First-principles data

- MgGe2I6 (C2/m): rVV10 (remark: doubtful) hole conductivity effective mass (directional harmonic mean) 0.989 mₑ
- InGa5Al2P2As6 (Fmm2): DFT-PBEsol hole conductivity effective mass (directional harmonic mean) 0.134 mₑ, mixing energy relative to In3AlPAs3 and Ga3AlPAs3 in the Pmm2 structure 7.129 meV per atom
- Zr2La2O5Te2 (I4/mmm): DFT-r2SCAN hole conductivity effective mass (directional harmonic mean) 0.523 mₑ
- Zr2S3Se (C2/m): r²SCAN+D3(BJ) hole conductivity effective mass (directional harmonic mean) 0.360 mₑ